Simulation summary

r2SCAN gives an O vacancy with added H near the interface of orthorhombic Hf0.5Zr0.5O2(100) on amorphous SiO2 (d_int = 5.7 Å (in a-SiO2, from interface #1)) (remark: one site in one model; includes a wider rearrangement of the stack; not checked against measurements) a binding energy (positive if bound) relative to interstitial H 2.8 Å into the amorphous SiO2 (Fermi level at mid-gap of orthorhombic Hf0.5Zr0.5O2) of 0.42 eV.